Calculated properties

Ru(0001)-(2×2)-O (0.25 ML, hcp sites) after adsorption of 15.9 F/nm², 1.01 nm² cell by r2SCAN+rVV10 (remark: a rebuilt layer, which a real surface needn't reach; from a provisional projection) -> arithmetic mean of the F-Ru ICOHP over added F atoms bonded to 1 Ru -4.74 eV, mean BO(F–Ru) by ICOBI, added F bonded to 1 Ru 0.63